| Formula | Symmetry | Theory | Result |
|---|---|---|---|
| intermetallic Sc5ZrZn4 | P4/mmm, tetragonal | DFT (r2SCAN) | plasma energy 3.4 eV; root mean square Fermi speed 0.33 ×10⁶ m/s; states of both spins at Fermi level 0.81 per eV per atom; electron phonon coupling lambda 0.51; transport electron phonon coupling 0.61; phonon energy below which half of the transport coupling lies 13 meV |
| intermetallic NbPt2 | Immm, orthorhombic | DFT (r2SCAN) | plasma energy 6.4 eV; root mean square Fermi speed 0.68 ×10⁶ m/s; states of both spins at Fermi level 0.53 per eV per atom; electron phonon coupling lambda 0.43; transport electron phonon coupling 0.46; phonon energy below which half of the transport coupling lies 17 meV |
| L12 TiIr3 | Pm-3m, cubic | PBEsol+SOC | plasma energy 5.6 eV; root mean square Fermi speed 0.50 ×10⁶ m/s; states of both spins at Fermi level 0.69 per eV per atom; electron phonon coupling lambda 0.38; transport electron phonon coupling 0.38; phonon energy below which half of the transport coupling lies 19 meV |
| YCoAl2 | Cmcm | DFT (r2SCAN) | plasma energy 3.7 eV; root mean square Fermi speed 0.35 ×10⁶ m/s; states of both spins at Fermi level 0.75 per eV per atom; electron phonon coupling lambda 0.44; transport electron phonon coupling 0.45; phonon energy below which half of the transport coupling lies 19 meV |
| FeGe2 | I4/mcm | DFT (PBEsol) | plasma energy (carriers by spin, each) 1.8 eV; states at Fermi level (carriers by spin, each) 0.15 per eV per atom; electron phonon coupling lambda (carriers by spin, each) 0.34; transport electron phonon coupling (carriers by spin, each) 0.29 |
| intermetallic LaRhIr | Imma, orthorhombic | PBEsol+SOC | plasma energy 2.5 eV; root mean square Fermi speed 0.29 ×10⁶ m/s; coupling weighted logarithmic mean phonon energy 12 meV; coupling weighted root mean square phonon energy 14 meV; lambda times mean square phonon energy 70 meV²; phonon energy below which half of lambda lies 12 meV |
| MnB4 (manganese boride) | Pnnm, orthorhombic | DFT (PBEsol) | plasma energy (carriers by spin, each) 1.9 eV; states at Fermi level (carriers by spin, each) 0.041 per eV per atom; electron phonon coupling lambda (carriers by spin, each) 0.35; transport electron phonon coupling (carriers by spin, each) 0.29 |
| YSn2 | Cmcm | DFT (r2SCAN) | plasma energy (a) 4.9 eV; plasma energy (b) 4.2 eV; plasma energy (c) 5.9 eV |
| intermetallic BaCaMg17 | R3m, rhombohedral | DFT (r2SCAN) | plasma energy (a) 3.6 eV; plasma energy (c) 3.7 eV |
| La3SnTe2 (lanthanum tin telluride) | Immm, orthorhombic | DFT (r2SCAN) | plasma energy 3.2 eV; root mean square Fermi speed 0.60 ×10⁶ m/s; coupling weighted logarithmic mean phonon energy 12 meV; coupling weighted root mean square phonon energy 13 meV; lambda times mean square phonon energy 35 meV²; phonon energy below which half of lambda lies 14 meV |
| Ag9ZnIn2 | P4/mmm | DFT (r2SCAN) | plasma energy 7.6 eV; root mean square Fermi speed 1.20 ×10⁶ m/s; coupling weighted logarithmic mean phonon energy 8.7 meV; coupling weighted root mean square phonon energy 11 meV; lambda times mean square phonon energy 40 meV²; phonon energy below which half of lambda lies 9.4 meV |
| intermetallic YbIn2 | P63/mmc, hexagonal | DFT (r2SCAN) | plasma energy 2.4 eV; root mean square Fermi speed 0.46 ×10⁶ m/s; coupling weighted logarithmic mean phonon energy 9.8 meV; coupling weighted root mean square phonon energy 12 meV; lambda times mean square phonon energy 13 meV²; phonon energy below which half of lambda lies 10 meV |
| B2 C1 Ni2 Th1 | I4/mmm, tetragonal | PBEsol+SOC | plasma energy (a) 5.4 eV; plasma energy (c) 4.4 eV |
| intermetallic Zr6GaBi2 | P-62m, hexagonal | DFT (r2SCAN) | plasma energy 1.8 eV; root mean square Fermi speed 0.28 ×10⁶ m/s; coupling weighted logarithmic mean phonon energy 15 meV; coupling weighted root mean square phonon energy 19 meV; lambda times mean square phonon energy 68 meV²; phonon energy below which half of lambda lies 18 meV |
| Mn5Ga2Si | I4/mmm | DFT (PBEsol) | plasma energy (carriers by spin, majority) 2.4 eV; states at Fermi level (carriers by spin, majority) 0.17 per eV per atom; electron phonon coupling lambda (carriers by spin, majority) 0.19; transport electron phonon coupling (carriers by spin, majority) 0.20; plasma energy (carriers by spin, minority) 2.5 eV; states at Fermi level (carriers by spin, minority) 0.40 per eV per atom |
| NiAs-type PtSn | P63/mmc, hexagonal | PBEsol+SOC | plasma energy 7.0 eV; root mean square Fermi speed 1.01 ×10⁶ m/s; states of both spins at Fermi level 0.36 per eV per atom; electron phonon coupling lambda 0.37; transport electron phonon coupling 0.36; phonon energy below which half of the transport coupling lies 8.5 meV |